DFT results

Experimentally, Cu2SrGeS4 (trigonal) has a band gap of 2.8 eV. DFT-HSE06 gives Cu2SrGeS4 in P3221 a calculated band gap of 2.39 eV.
DFT-HSE06 predicts that Ba2KIO6 in R-3 has a calculated band gap of 4.83 eV.
DFT-HSE06 predicts that YSbS in P4/nmm has a calculated band gap of 0.00 eV.
DFT-HSE06 predicts that NiWP2 in P63/mmc has a calculated band gap of 0.00 eV.
DFT-HSE06 predicts that TiNa6Br8 in R-3m has a calculated band gap of 2.87 eV.
r²SCAN+rVV10 predicts that IrAgBr4 in C2/m has a calculated band gap of 0.90 eV.
DFT-HSE06 predicts that AlPSe4 in P-42c has a calculated band gap of 2.42 eV.
DFT-HSE06 gives Bi2LaFr3O6 in P-3m1 a calculated band gap of 3.91 eV.
DFT-HSE06 predicts that In3O4 in Fd-3m has a calculated band gap of 0.00 eV.
DFT-r2SCAN gives AgRuTi4 in P4/mmm a calculated band gap of 0.00 eV.
DFT-r2SCAN gives Pb2(CO3)F2 in Pbcn a calculated band gap of 4.02 eV.
DFT-HSE06 gives Ga2Ba3N4 in C2/c a calculated band gap of 2.46 eV.
DFT-HSE06 gives La3ReO8 in Cmcm a calculated band gap of 3.22 eV.
When SnS2 (hexagonal, P-3m1) is measured, the band gap is 2.3 eV. GW (G0W0 from r²SCAN) predicts that SnS2 in Fd-3m has a calculated band gap of 2.31 eV.
DFT-HSE06 gives CuCeS2 in P21/c a calculated band gap of 2.09 eV.
DFT-HSE06 predicts that Nb2TiUO10 in Fddd has a calculated band gap of 4.12 eV.